Calculated properties

We ran r2SCAN+D3(BJ) on HfTi2S6 (space group P-31m) and found that its lattice constant a is 6.034 Å, its lattice constant c is 5.760 Å, its density is 4.266 g/cm³ and its mean distance to the nearest neighbour is 2.441 Å.

We ran PET-MAD-S 1.6 (machine-learned potential) on Zn3SeTe2 (space group P-4m2) and found that its volume is 26.5 Å³/atom.